DFT results

compound & symmetry & case & theory & remark & result \\
\hline
a-In–Ga–Zn–O with cation ratio In:Ga:Zn = 3:1:1 & - & O atom (bonded to 2 In and 1 Ga; to 3 In and 1 Ga without the defect; 2.81 Å from the defect) at interstitial H (charge -1; as H on metal; nearest metals In at 2.0 Å, In at 2.0 Å, In at 2.8 Å, In at 2.9 Å and In at 3.0 Å) & LAK on r2SCAN geometries & such values missed their lab check; a learned potential made the glass; usually not the lowest form at this charge; includes a lasting rearrangement of the glass & quadrupole coupling C_Q of ¹⁷O -1.55 MHz \\
monoclinic HfO2 & P21/c & Zr on Hf's site next to interstitial H, net spin 1 μB at charge 0 and 0 μB at charge -1, in a metastable form at charge 0 & HISS & one charge is never the lowest (negative U); one vibration describes it poorly; such values missed their lab check & Huang Rhys factor (charge 0, from the geometry of charge -1) 48; effective phonon energy (charge 0, along the 0/-1 configuration coordinate) 35 meV; Huang Rhys factor (charge -1, from the geometry of charge 0) 44; effective phonon energy (charge -1, along the 0/-1 configuration coordinate) 47 meV; emission width at 0 K (electron capture at charge 0) 0.64 eV \\
gas-phase reaction SeEt2 + HF → SeEtF + C2H6 & - & - & CCSD(T)//PBE0-D3(BJ) & not checked against measurements; the barrier from the reactants' complex may be much higher & activation enthalpy at 298 K (one step, from separated reactants) 312.1 kJ/mol \\
YRhGe & Pnma & r2SCAN structure, axes b < a < c & LAK & - & mean Fermi velocity 4.24 ×10⁵ m/s \\
interstitial Cu in amorphous Ta2O5 & - & averaged over cells with only the lowest-energy site of each counted & r2SCAN & not checked against measurements; a learned potential made the glass & transition level above valence band (+2/+1) 1.89 eV \\
amorphous In2O3 & - & O atom (bonded to 4 In; to 3 In without the defect; 3.98 Å from the defect) at interstitial H (charge -1; as a hydroxyl; nearest metals In at 2.6 Å, In at 2.6 Å, In at 2.8 Å, In at 2.9 Å and In at 3.0 Å) & LAK on r2SCAN geometries & such values missed their lab check; a learned potential made the glass; it may ionize in a larger cell; metals trap two of the electrons, and in HSE06 such forms are almost never as stable as charge +1; includes a lasting rearrangement of the glass & quadrupole coupling C_Q of ¹⁷O -2.76 MHz \\
2-atom Cu cluster on bare distorted cubic TaN(100) & - & lowest-energy 3D or upright configuration & PBEsol & the heaped form may be barely stable, or a saddle; a soft, vacancy-free slab, unlike the real crystal & shortest Cu-Cu distance within the cluster 2.20 Å; shortest distance to a surface N atom 1.85 Å; net Bader charge on the cluster -0.18 e; net Hirshfeld spin moment on the cluster 0.0 μB; adhesion energy against the free cluster frozen in this shape (positive if bound) 2.37 eV \\
a-In–Ga–Zn–O with cation ratio In:Ga:Zn = 5:1:6 & - & defects: none & r2SCAN & such values missed their lab check, which had only other elements; a learned potential made the glass & mean size of the quadrupole coupling C_Q of ¹¹⁵In (mean over 4 quenched samples) 198 MHz; mean size of the quadrupole coupling C_Q of ¹¹⁵In (lowest of 4 quenched samples) 183 MHz; mean size of the quadrupole coupling C_Q of ¹¹⁵In (highest of 4 quenched samples) 220 MHz; scatter (1σ) of the mean size of the quadrupole coupling C_Q of ¹¹⁵In (over 4 quenched samples) 17 MHz \\